CeNiB4 (I4/mmm), Ba substituting for Ce (21-fold site), 1 in 4 by LDA+U => density of states within about 0.4 eV of the Fermi level 0.960 states/eV per atom
Ir2 V1 (#141) by r2SCAN meta-GGA => density of states within about 0.4 eV of the Fermi level 0.699 states/eV per atom, spin polarisation near the Fermi level 27.42 %, largest spin moment on one atom 0.504 μB
Au2 Ta1 Zr2 (#139) by r2SCAN+SOC => density of states within about 0.4 eV of the Fermi level 0.860 states/eV per atom
La2 Sb2 Y1 (#127) by vdW-DF-cx => density of states within about 0.4 eV of the Fermi level 0.920 states/eV per atom
karelianite (vanadium sesquioxide) by OFR2 => density of states within about 0.4 eV of the Fermi level 0.612 states/eV per atom, spin polarisation near the Fermi level 85.55 %, largest spin moment on one atom 1.871 μB [measured: ordered moment 1.2 μB (for V)]
Al1 Ru1 Zr1 (#157), V_Al⁰, 27-atom cell by rev-vdW-DF2 => density of states within about 0.4 eV of the Fermi level 0.678 states/eV per atom
Au2 Ga1 Pd1 Sc4 (#166), Pd_Sc⁰ (14-fold site), 32-atom cell by MS0 => density of states within about 0.4 eV of the Fermi level 0.553 states/eV per atom
Cr2TiHf2N5 (R-3m) by r2SCAN+rVV10 => density of states within about 0.4 eV of the Fermi level 0.277 states/eV per atom, spin polarisation near the Fermi level -3.51 %, largest spin moment on one atom 2.494 μB
Mo3 Ta1 (#129) by r2SCAN+SOC => density of states within about 0.4 eV of the Fermi level 0.437 states/eV per atom
Ge1 La1 Ru1 Si2 (#107) by GGA-PBEsol => density of states within about 0.4 eV of the Fermi level 0.371 states/eV per atom
Ca4Pd2Au (R-3m) by r2SCAN meta-GGA => density of states within about 0.4 eV of the Fermi level 0.489 states/eV per atom
Au2 Bi3 (#194) by r2SCAN+SOC => density of states within about 0.4 eV of the Fermi level 0.414 states/eV per atom
Al1 Au2 Sr2 (#43) by r2SCAN meta-GGA => density of states within about 0.4 eV of the Fermi level 0.551 states/eV per atom
Hf1 Pt9 Zn2 (#123), Ni_Pt (site 3 of 4), 1 in 18 by GGA-PBEsol => density of states within about 0.4 eV of the Fermi level 0.720 states/eV per atom
B2 Mo3 (#127), Rh_Mo (6-fold site), 1 in 18 by r2SCAN+SOC => density of states within about 0.4 eV of the Fermi level 0.481 states/eV per atom
As1 Pd1 Zr1 (#157), Hf_Zr, 1 in 9 by HSE06 hybrid DFT => density of states within about 0.4 eV of the Fermi level 0.492 states/eV per atom
Mo1 S3 Se1 Ta1 (#156), Mo_S⁰ (site 3 of 6), 36-atom cell by rVV10 => density of states within about 0.4 eV of the Fermi level 0.438 states/eV per atom
C2 O1 Zr4 (#2), N_C, 1 in 10 by GGA-PBEsol => density of states within about 0.4 eV of the Fermi level 0.349 states/eV per atom
As1 Pt1 (#164), Cu_Pt, 1 in 18 by GGA-PBEsol => density of states within about 0.4 eV of the Fermi level 0.387 states/eV per atom
C1 N6 Ta5 W2 (#156), Ti_W (site 2 of 2), 16.7% Ti by GGA-PBEsol => density of states within about 0.4 eV of the Fermi level 0.258 states/eV per atom
Ga2 Ge3 N8 Zn3 (#35), Pb_Ga (site 1 of 2), 1 in 4 by HSE06 hybrid DFT => density of states within about 0.4 eV of the Fermi level 0.061 states/eV per atom
Cu1 In2 Nb1 (#123) by r2SCAN+SOC => density of states within about 0.4 eV of the Fermi level 0.263 states/eV per atom
S4 Ta1 W1 (#59) by r2SCAN+D3(BJ) => density of states within about 0.4 eV of the Fermi level 0.396 states/eV per atom
Co1 Ir1 Mo2 (#123), Mn_Co, 1 in 8 by GGA-PBEsol => density of states within about 0.4 eV of the Fermi level 0.797 states/eV per atom